Computed values

Hf2FeCo (P4/mmm) by PBEsol => calculated density 13.13 g/cm^3, mean NN distance 2.684 Å, lattice parameter along the a axis 3.106 Å, ⟨d⟩ from the Hf site to its 8 NNs 2.686 Å